DFT results

When Y12Fe2Ni2CuPb (Immm) is calculated with DFT-r2SCAN, the E_f is -0.21 eV/atom.
We ran PBEsol+DMFT at 600 K with a fixed double counting on Sr2La3Cr2Ti2N10 (#139) (double counting: fixed, bands: pbesol, kelvin: 600) and found that its proportion of states on the magnetic ions at the poorer edge of the DMFT band gap, defined as 0 if the gap is absent or set by a broad band is 0.00 %.
When Zr3NbRu4B8 (#6) is calculated with DFT-r2SCAN, the rigidity modulus is 128.8 GPa and the elastic modulus (E) is 330 GPa.
We ran DFT-r2SCAN on Ba3O2(O2) (P63/mmc) and found that its net magnetization is 0.00 Bohr magnetons per atom.
When Mg2ZrO3 (#115) is calculated with DFT-r2SCAN, the net magnetization is 0.00 Bohr magnetons per atom.
When V5CrGa3N3 (#156) is calculated with DFT-r2SCAN, the E_f is -0.77 eV/atom.
We ran DFT-r2SCAN on Sc3S4 (#12) and found that its atomic volume is 20.1 Å^3/atom.
When ScPt3Al (Cmmm) is calculated with DFT-r2SCAN, the rigidity modulus is 75 GPa and the elastic modulus (E) is 201 GPa.
When Sb8Se3S9 (#2) is calculated with r2SCAN+rVV10, the calculated Eg (direct) is 1.43 eV.
When DyV8O12 (#15) is calculated with r2SCAN+U, the atomic volume is 11.3 Å^3/atom.
When InThMo2N5 (#143) is calculated with r2SCAN+rVV10, the mass per unit volume is 8.94 g/cm³, the energy relative to the most stable decomposition products is 113 meV atom⁻¹, the atomisation energy per atom is 5.81 eV/atom and the density of states at the Fermi energy is 0.10 per eV per atom.
We ran DFT-r2SCAN on LaZnO2 (#99) and found that its E_f is -2.65 eV/atom.
When LaMnF6 (#15) is calculated with r2SCAN+U, the net magnetization is 0.00 Bohr magnetons per atom.
When SrCu2S2 (#141) is calculated with a photovoltaic cell's simulation (drift-diffusion, with HSE06's gap and AMSET on r2SCAN's bands), the power conversion efficiency under 405 nm laser illumination is 39.2 %, the PV cell fill factor under monochromatic laser light at 405 nm is 74 %, the Isc per watt of incident laser power at 405 nm is 213 mA/W and the Voc under 405 nm laser irradiation is 2.47 V.
We ran r2SCAN+rVV10 on Ni3RuSb3 (P21) and found that its atomic volume is 16.2 Å^3/atom.
When Mn3Ga (I4/mmm) is calculated with DFT-r2SCAN, the E_f is -0.16 eV/atom.